DFT results

Within GGA-PBEsol, Ti4CO5 [C2/m] is found to have a formation enthalpy of -2.6 eV/atom.
Mg2Au3Bi [P4/mmm] was studied in HSE (remark: doubtful: it includes the strain energy of another functional's geometry), where its formation enthalpy equals -0.4 eV/atom.
Within GGA-PBEsol, RuSiZn2 [P6_3/mmc, No. 194] is found to have a formation enthalpy of -0.3 eV/atom.
Within vdW-DF3-opt2, Ag3Cu4 [Cm, No. 8] (remark: doubtful: it includes the strain energy of another functional's geometry) is found to have a formation enthalpy of 0.1 eV/atom.